Computed values

| Crystal | Space group | Theory | Result | experiment |
|---|---|---|---|---|
| tetragonal Zr₄CoAg intermetallic | I422, no. 97 | MACE-MPA-0 (machine-learned potential) | elastic modulus C44 21.29 GPa | - |
| tetragonal NaSr₂SiI | P4mm, no. 99 | vdW-DF-C09 | elastic modulus C44 2.61 GPa; Voigt-Reuss-Hill Poisson ratio ν_VRH 0.323 | - |
| hexagonal SbIn₂Bi₃ | P-6m2, no. 187 | PET-OMAD-S (machine-learned potential) | elastic modulus C44 20.55 GPa; Voigt-Reuss-Hill Poisson ratio ν_VRH 0.435 | - |
| BaPbF6 | R-3m | SevenNet-0 (machine-learned potential) | elastic modulus C44 11.52 GPa; Voigt-Reuss-Hill Poisson ratio ν_VRH 0.374; longitudinal sound speed in the polycrystalline material 3.268 km s⁻¹; polycrystalline transverse sound velocity 1.467 km s⁻¹; Debye temperature from elastic constants 192.9 K | - |
| rhombohedral MgZnSi₂O₆ | R3, no. 146 | SevenNet-l3i5 (machine-learned potential) | elastic modulus C44 58.45 GPa; Voigt-Reuss-Hill Poisson ratio ν_VRH 0.288; longitudinal sound speed in the polycrystalline material 8.393 km s⁻¹; polycrystalline transverse sound velocity 4.577 km s⁻¹; Debye temperature from elastic constants 725.6 K | - |
| CoCuAl2 | P-6m2 | PET-OMat-S (machine-learned potential) | elastic modulus C44 86.35 GPa; Voigt-Reuss-Hill Poisson ratio ν_VRH 0.259; longitudinal sound speed in the polycrystalline material 6.360 km s⁻¹; polycrystalline transverse sound velocity 3.626 km s⁻¹; Debye temperature from elastic constants 510.9 K | - |
| trigonal MgHg₃Se₂Te₂ | P3m1, no. 156 | PET-OMat-S (machine-learned potential) | elastic modulus C44 11.16 GPa | - |
| GaAlSb2 | P3m1 | PW91 | elastic modulus C44 21.93 GPa; Voigt-Reuss-Hill Poisson ratio ν_VRH 0.250; Vickers hardness (empirical model) 4.232 GPa; longitudinal sound speed in the polycrystalline material 4.250 km s⁻¹; polycrystalline transverse sound velocity 2.454 km s⁻¹; Debye temperature from elastic constants 260.0 K | Al0.5Ga0.5Sb (alloy, F-43m): Knoop hardness = 335 kgf/mm², or 3.29 GPa (polycrystal) |
| tetragonal ordered Sc₀.₅Ga₀.₅N | P4/mmm, no. 123 | DFT-PBEsol | elastic modulus C44 154.5 GPa | - |
| rhombohedral hafnium chromium nitride (Hf₃Cr₂N₅) | R-3m, no. 166 | MACE-MPA-0 (machine-learned potential) | elastic modulus C44 98.37 GPa; Voigt-Reuss-Hill Poisson ratio ν_VRH 0.313; longitudinal sound speed in the polycrystalline material 5.711 km s⁻¹; polycrystalline transverse sound velocity 2.980 km s⁻¹; Debye temperature from elastic constants 456.0 K | - |
| tetragonal hafnium molybdenum tungsten nitride (HfMo₂WN₂) | P4mm, no. 99 | PET-OMat-S (machine-learned potential) | elastic modulus C44 121.7 GPa; Voigt-Reuss-Hill Poisson ratio ν_VRH 0.288; longitudinal sound speed in the polycrystalline material 5.986 km s⁻¹; polycrystalline transverse sound velocity 3.267 km s⁻¹; Debye temperature from elastic constants 465.8 K | - |
| trigonal ordered Cd₀.₈Hg₀.₂S | P3m1, no. 156 | PET-OMAD-S (machine-learned potential) | elastic modulus C44 13.71 GPa | - |